[isotropic Eliashberg theory in PBEsol] LaCuAl₄Si₂ (#123): superconducting transition temperature from isotropic Eliashberg theory = 2.4 K